germanium dangling bond with two Si back-bonds and one Ge back-bond near the SiO₂/Si₀.₇₅Ge₀.₂₅(001) interface, Si₀.₇₅Ge₀.₂₅ relaxed, 0.9 Å into the Si0.75Ge0.25 from interface 1, total charge 0, reaction: Ge• + HF → Ge-F + H by r2SCAN (remark: one path at one site in one model; the released atom ends up bonded, not free; the products have a lower arrangement; only H's modes are counted; not checked against measurements) -> zero-point correction to the forward barrier (with hydrogen) -0.212 eV, zero-point correction to the forward barrier (with deuterium) -0.150 eV, zero-point correction to the reverse barrier (with hydrogen) -0.096 eV, zero-point correction to the reverse barrier (with deuterium) -0.068 eV, zero-point correction to the reaction energy (with hydrogen) -0.116 eV, zero-point correction to the reaction energy (with deuterium) -0.082 eV